[r²SCAN] O interstitial near the amorphous ZrO2/amorphous Al2O3 interface, 0.9 Å into the amorphous Al2O3 from interface 1, bonded to 2 Al + 1 Zr at charge +2, bonded to 3 Al at charge -2 (remark: one site in one model; a metastable level in HSE06; the defect moves or rebonds away from this site; not converged with the cell's size; the same calculation in HSE06 missed its lab check): defect level (+2/+1) above EV of a-ZrO2 = 0.54 eV, defect level (+1/0) above EV of a-ZrO2 = 0.38 eV
[TASK] a-ZrO2/a-SiO2 interface with a nearby oxygen vacancy, 2.0 Å into the amorphous ZrO2 from interface 2, at a site bonded to 3 Zr (remark: one site in one model; a metastable level in HSE06; the glass itself may hold the carrier; not converged with the cell's size; the same calculation in HSE06 missed its lab check): defect level (+1/0) above EV of a-ZrO2 = 4.10 eV